## Pb₂SnSTe₂ (space group P3m1, #156)
DFT-PBEsol results
heat of formation: -0.4 eV per atom

## Y₃Pd₂(100) (space group P4/mbm, #127), 11.5 Å thick
DFT-PBEsol results
E_vac − EF: 3.4 eV

## La₂Fe₂GeSi (space group P4mm, #99), point defect Al(Si), substituted fraction x = 1/4
DFT-r2SCAN results
a-axis length: 4.170 Å
c lattice constant: 7.101 Å
average bond length at the dopant site (4 nearest neighbors): 2.429 Å
ΔV_atom/V_atom: 0.965 %

## Sc₂GeN (space group R3̄m, #166)
optB88-vdW results
DOS near EF (about ±0.4 eV): 0.305 states/eV per atom

## CsRbCaCl4 (space group I4mm), (100) surface, 8.0 Å film
DFT-HSE06 results
calculated lowest direct bandgap: 5.667 eV

## CaPdIn (space group P31m, #157), point defect Nᵢ×, calculated in a cell of 27 atoms
DFT-r2SCAN results
DOS near EF (about ±0.4 eV): 0.426 states/eV per atom

## CoV(110) (space group Pm3̄m, #221), 10.1 Å thick
optB88-vdW results
magnetic moment: 0.6 μ_B/atom

## Hf₃FeRh₂ (space group P4/mmm, #123)
DFT-r2SCAN results
V/N: 17 Å3/atom

## HfRhSi(001) (space group Pnma, #62), 11.1 Å thick
DFT-r2SCAN results
average nearest-neighbour interatomic distance: 2.511 Å
separation of the film's two opposite outermost atomic planes: 9.722 Å
closest atom–atom distance: 2.376 Å

## WCo2Ni (space group P4/mmm)
DFT-HSE06 results
remark: doubtful: the average over energy may be far from the value at the Fermi level itself, and can even change the other way
DOS near EF (about ±0.4 eV): 0.429 states/eV per atom

## SrZn₃(100) (space group Pmmn, #59), 6.4 Å thick
r²SCAN+SOC results
calculated band-gap energy: 0.0 eV

## CsMnVCl₆(112̄0) (space group P312, #149), 12.6 Å thick
DFT-r2SCAN results
valence band maximum below the vacuum level: 6.2 eV

## SbAs₃ (space group Fdd2, #43)
rev-vdW-DF2 results
DOS near EF (about ±0.4 eV): 0.144 states/eV per atom

## Ta2Nb2MoSe10 (space group R3m), neutral Se vacancy (site 2 of 10), 45-atom cell, from the pure elements
vdW-DF results
remark: doubtful: it includes the strain energy of another functional's geometry
formation energy: 2.3 eV

## Cd₈S₃Se₅ (space group P3m1, #156), point defect V(Cd)× (site 1 of 8), calculated in a cell of 48 atoms
r²SCAN+D3(BJ)-ATM results
remark: doubtful: the moment doesn't fit the electron count, so bands are partly filled on this k-mesh
M_tot per cell: 1.18 Bohr magnetons
max. atomic spin moment ms: 0.218 Bohr magnetons

## Pt₃Ge₂ (space group Cmcm, #63), point defect Re(Pt) (10-fold site), 5.56% Re doping
DFT (LDA) results
DOS near EF (about ±0.4 eV): 0.439 states/eV per atom

## Rb₂KTa₂NbO₉ (space group P3m1, #156)
DFT-HSE06 results
remark: doubtful
reciprocal of the direction-averaged inverse hole effective mass: 1.431 m_0

## LiAg₂NbSe₄ (space group P4̄2m, #111)
DFT-HSE06 results
calculated maximum gap around the Fermi energy: 1.979 eV
calculated highest occupied to lowest unoccupied eigenvalue gap: 1.979 eV

## Y₃Al₂ (space group P4/mbm, #127), point defect Hᵢ×, 30-atom simulation cell, Al-rich chemical potentials
DFT-PBEsol results
formation energy: -1.0 eV

## Ir2Co5 (space group R-3m), Rh substituting for Co (site 2 of 3), 5% Rh
DFT-PBEsol results
a-axis length: 2.590 Å
c lattice constant: 42.94 Å
average bond length at the dopant site (12 nearest neighbors): 2.548 Å
ΔV_atom/V_atom: 0.873 %

## Rb₂CdF₂Cl₂ (space group I4/mmm, #139)
DFT-HSE06 results
calculated band-gap energy: 5.3 eV

## SrCaGe(100) (space group P4/nmm, #129), 12.2 Å thick
LAK results
electron affinity (EA): 2.7 eV

## LuBiO2 (space group R-3m), (11-20) surface, 6.8 Å film
DFT-HSE06 results
remark: doubtful
calculated band-gap energy: 0.4 eV

## Ni₃AuO (space group Pm3̄m, #221), point defect N(O), substituted fraction x = 1/7
SOGGA results
remark: doubtful: it includes the strain energy of another functional's geometry
substitution energy: 0.1 eV

## ScPd₅S (space group P4/mmm, #123), point defect Sᵢ×, 28-atom cell, chemical potentials of the pure elements
DFT-HSE06 results
remark: doubtful: it includes the strain energy of another functional's geometry
formation energy: 1.6 eV

## Mg₂Cu(010) (space group Fddd, #70), 4.5 Å thick
DFT-r2SCAN results
E_surf: 1.1 J m⁻²

## InGeTe₃ (space group R3̄, #148)
rVV10 results
V/N: 33 Å3/atom

## Mg₂ScSn₃(010) (space group Cmmm, #65), 21.4 Å thick
DFT-PBEsol results
E_vac − EF: 3.8 eV

## KNaCdSnS₄(100) (space group I4̄, #82), 17.4 Å thick
DFT-PBEsol results
E_surf: 0.3 J m⁻²

## WMoSe₂Te₂ (space group P3̄m1, #164), point defect Sb(W), substituted fraction x = 1/6
DFT-r2SCAN results
remark: doubtful: it includes the strain energy of another functional's geometry
substitution energy: 3.2 eV

## Rb2BaCd2Se2S2 (space group Cm)
PET-MAD-S 1.6 (machine-learned potential) results
isotropic aggregate VS: 1.528 km/s
Debye temperature from elastic constants: 158.2 K

## YGa₃N₄ (space group Pmm2, #25)
DFT-PBEsol results
V/N: 13 Å3/atom